Simulation summary

compound & symmetry & theory & result \\
\hline
Fe2Pt8Cu & C2/m & DFT (r2SCAN) & electrons per atom (filled shells, Fe 3d) 6.4; band centre from the Fermi level (filled shells, Fe 3d) -3.91 eV; electrons per atom (filled shells, Pt 5d) 9.0; band centre from the Fermi level (filled shells, Pt 5d) -3.49 eV; electrons per atom (filled shells, Cu 3d) 9.7; band centre from the Fermi level (filled shells, Cu 3d) -2.33 eV \\
O6Rb3SbSr2 & C2/m & DFT (r2SCAN) & electrons per atom (filled shells, Rb 4p) 5.9; band centre from the valence band top (filled shells, Rb 4p) -10.23 eV; electrons per atom (filled shells, Sb 5s) 0.8; band centre from the valence band top (filled shells, Sb 5s) -6.71 eV; electrons per atom (filled shells, Sb 5p) 1.1; band centre from the valence band top (filled shells, Sb 5p) -3.36 eV \\
CaCs5F15Ni4 & P6_3/mmc & r2SCAN+U & electrons per atom (filled shells, Cs 5p) 6.0; band centre from the valence band top (filled shells, Cs 5p) -5.43 eV; electrons per atom (filled shells, Ni 3d) 8.2; band centre from the valence band top (filled shells, Ni 3d) -1.62 eV; electrons per atom (filled shells, F 2p) 5.8; band centre from the valence band top (filled shells, F 2p) -2.39 eV \\
Ge2PtSnSr & I4mm & DFT (r2SCAN) & electrons per atom (filled shells, Pt 5d) 9.0; band centre from the Fermi level (filled shells, Pt 5d) -3.90 eV; electrons per atom (filled shells, Sn 5s) 1.5; band centre from the Fermi level (filled shells, Sn 5s) -7.56 eV; electrons per atom (filled shells, Sn 5p) 2.9; band centre from the Fermi level (filled shells, Sn 5p) -3.27 eV \\
GeNiSe & Pca2_1 & DFT (r2SCAN) & electrons per atom (filled shells, Se 4p) 4.4; band centre from the Fermi level (filled shells, Se 4p) -3.69 eV \\
SrRh3BAs & Cmcm & DFT (r2SCAN) & electrons per atom (filled shells, Rh 4d) 8.4; band centre from the Fermi level (filled shells, Rh 4d) -2.65 eV; electrons per atom (filled shells, B 2p) 2.3; band centre from the Fermi level (filled shells, B 2p) -4.53 eV; electrons per atom (filled shells, As 4s) 1.6; band centre from the Fermi level (filled shells, As 4s) -12.11 eV \\
BaO8P2V & C2/m & r2SCAN+U & electrons per atom (filled shells, Ba 5p) 6.0; band centre from the valence band top (filled shells, Ba 5p) -10.82 eV; electrons per atom (filled shells, V 3d) 2.9; band centre from the valence band top (filled shells, V 3d) -3.49 eV; electrons per atom (filled shells, P 3p) 1.0; band centre from the valence band top (filled shells, P 3p) -5.71 eV \\
BaCaPdSi3 & Fmmm & DFT (r2SCAN) & electrons per atom (filled shells, Ba 5p) 6.0; band centre from the Fermi level (filled shells, Ba 5p) -13.10 eV; electrons per atom (filled shells, Pd 4d) 9.4; band centre from the Fermi level (filled shells, Pd 4d) -3.24 eV; electrons per atom (filled shells, Si 3p) 3.3; band centre from the Fermi level (filled shells, Si 3p) -2.61 eV \\
AlB3EuO7 & Cmme & DFT (r2SCAN) & electrons per atom (filled shells, Eu 5d) 0.7; band centre from the valence band top (filled shells, Eu 5d) -7.52 eV; electrons per atom (filled shells, Eu 4f) 7.0; band centre from the valence band top (filled shells, Eu 4f) -0.15 eV; electrons per atom (filled shells, Al 3p) 0.7; band centre from the valence band top (filled shells, Al 3p) -9.13 eV \\
Ba4OSe2S & Imma & r2SCAN+rVV10 & electrons per atom (filled shells, Ba 5p) 6.0; band centre from the valence band top (filled shells, Ba 5p) -11.93 eV; electrons per atom (filled shells, O 2p) 5.4; band centre from the valence band top (filled shells, O 2p) -0.88 eV; electrons per atom (filled shells, Se 4p) 5.4; band centre from the valence band top (filled shells, Se 4p) -0.90 eV \\
IrMgNiSn & F-43m & DFT (r2SCAN) & electrons per atom (filled shells, Sn 5p) 3.2; band centre from the Fermi level (filled shells, Sn 5p) -4.55 eV \\
NaBe2GaF8 & C2/m & DFT (r2SCAN) & electrons per atom (filled shells, Ga 4s) 0.4; band centre from the valence band top (filled shells, Ga 4s) -6.66 eV; electrons per atom (filled shells, Ga 4p) 0.6; band centre from the valence band top (filled shells, Ga 4p) -4.63 eV; electrons per atom (filled shells, F 2p) 5.6; band centre from the valence band top (filled shells, F 2p) -2.49 eV \\
BrLuMoO4 & P-1 & DFT (r2SCAN) & electrons per atom (filled shells, Lu 5d) 1.2; band centre from the valence band top (filled shells, Lu 5d) -3.86 eV; electrons per atom (filled shells, Lu 4f) 14; band centre from the valence band top (filled shells, Lu 4f) -3.40 eV; electrons per atom (filled shells, Mo 4d) 3.4; band centre from the valence band top (filled shells, Mo 4d) -5.42 eV \\
MgO12Re2Sr4 & R-3m & DFT (r2SCAN) & electrons per atom (filled shells, Re 5d) 3.8; band centre from the valence band top (filled shells, Re 5d) -5.14 eV; electrons per atom (filled shells, O 2p) 5.0; band centre from the valence band top (filled shells, O 2p) -2.34 eV \\
BaPTe3 & P2_1/c & r2SCAN+rVV10 & electrons per atom (filled shells, Ba 5p) 6.0; band centre from the valence band top (filled shells, Ba 5p) -12.89 eV; electrons per atom (filled shells, P 3p) 3.2; band centre from the valence band top (filled shells, P 3p) -5.45 eV; electrons per atom (filled shells, Te 5s) 1.9; band centre from the valence band top (filled shells, Te 5s) -10.22 eV \\
Ba2CuS5Ta & Cmc2_1 & DFT (r2SCAN) & electrons per atom (filled shells, Ba 5p) 6.0; band centre from the Fermi level (filled shells, Ba 5p) -12.53 eV; electrons per atom (filled shells, Cu 3d) 9.6; band centre from the Fermi level (filled shells, Cu 3d) -2.28 eV; electrons per atom (filled shells, Ta 5d) 3.5; electrons per atom (filled shells, S 3p) 5.0 \\
Ba2CaO6U & P2_1/c & DFT (r2SCAN) & electrons per atom (filled shells, Ba 5p) 5.9; band centre from the valence band top (filled shells, Ba 5p) -10.73 eV; electrons per atom (filled shells, U 6d) 1.8; band centre from the valence band top (filled shells, U 6d) -2.75 eV; electrons per atom (filled shells, U 5f) 2.5; band centre from the valence band top (filled shells, U 5f) -1.61 eV \\
MoPtRhW & Pmmm & DFT (r2SCAN) & electrons per atom (filled shells, Pt 5d) 8.7; band centre from the Fermi level (filled shells, Pt 5d) -4.60 eV \\
GaGeMo & P3_212 & DFT (r2SCAN) & electrons per atom (filled shells, Mo 4d) 5.5; band centre from the Fermi level (filled shells, Mo 4d) -2.35 eV; electrons per atom (filled shells, Ga 4s) 1.0; band centre from the Fermi level (filled shells, Ga 4s) -6.70 eV; electrons per atom (filled shells, Ga 4p) 2.1; band centre from the Fermi level (filled shells, Ga 4p) -4.23 eV \\
HKO6PV & Pbca & DFT (r2SCAN) & electrons per atom (filled shells, K 3p) 6.0; band centre from the valence band top (filled shells, K 3p) -10.67 eV; electrons per atom (filled shells, V 3d) 2.9; band centre from the valence band top (filled shells, V 3d) -3.22 eV; electrons per atom (filled shells, H 1s) 0.4; band centre from the valence band top (filled shells, H 1s) -7.53 eV \\
CLa6Se5 & C2/m & r2SCAN+rVV10 & electrons per atom (filled shells, La 5d) 2.0; electrons per atom (filled shells, La 4f) 0.2; band centre from the Fermi level (filled shells, La 4f) -2.41 eV; electrons per atom (filled shells, C 2p) 3.2; band centre from the Fermi level (filled shells, C 2p) -1.78 eV; electrons per atom (filled shells, Se 4p) 4.5 \\
Ag9Mg2Sn & P4/mmm & DFT (r2SCAN) & electrons per atom (filled shells, Ag 4d) 9.9; band centre from the Fermi level (filled shells, Ag 4d) -5.07 eV; electrons per atom (filled shells, Sn 5s) 1.7; band centre from the Fermi level (filled shells, Sn 5s) -7.39 eV; electrons per atom (filled shells, Sn 5p) 3.3; band centre from the Fermi level (filled shells, Sn 5p) -3.19 eV \\
In5Zn2Zr4 & P2/m & DFT (r2SCAN) & electrons per atom (filled shells, In 5p) 2.3; band centre from the Fermi level (filled shells, In 5p) -2.88 eV \\
CuKPaS4 & P2_1/m & DFT (r2SCAN) & electrons per atom (filled shells, K 3p) 6.0; band centre from the Fermi level (filled shells, K 3p) -13.83 eV; electrons per atom (filled shells, Cu 3d) 9.5; band centre from the Fermi level (filled shells, Cu 3d) -2.87 eV; electrons per atom (filled shells, Pa 6d) 2.7; electrons per atom (filled shells, Pa 5f) 1.7 \\